TiV2Mn3 in P4/mmm; PET-OMat-S (machine-learned potential); formation energy -0.32 eV per atom
AlZnCuAu in No. 216; PET-OMat-S (machine-learned potential); formation energy -0.20 eV per atom
AgNaS in No. 187; MS0; formation energy -0.58 eV per atom
InWHf2 in No. 123; SCAN+rVV10; formation energy -0.23 eV per atom
In2Si2O7 in C2/m; SevenNet-l3i5 (machine-learned potential); formation energy -2.25 eV per atom
RhRuZr4 in No. 123; SevenNet-0 (machine-learned potential); formation energy -0.46 eV per atom
ZnPt6Mo in No. 123; r²SCAN+rVV10; formation energy -0.36 eV per atom
MgIrCuGa in F-43m; MACE-MPA-0 (machine-learned potential); formation energy -0.29 eV per atom
Al8AuPt3 in No. 221; LAK; formation energy -0.82 eV per atom
Cu3Mg2As in No. 166; rev-vdW-DF2; formation energy -0.16 eV per atom
GaIn3SbPAs2 in No. 8; DFT-r2SCAN; formation energy -0.31 eV per atom
Ni2RhCa2 in No. 71; TM (remark: doubtful: it includes the strain energy of another functional's geometry); formation energy -0.12 eV per atom
SnB2TiO6 in No. 148; DFT-PBEsol; formation energy -2.39 eV per atom
GaNbF6 in No. 149; DFT-r2SCAN (remark: doubtful: it relaxed to a cell whose proportions differ from the given one's by over 8%); formation energy -2.94 eV per atom
GaPdTiLi in No. 216; TPSS; formation energy -0.56 eV per atom
Zn4Ca4Si3Ge in No. 44; DFT-r2SCAN; formation energy -0.55 eV per atom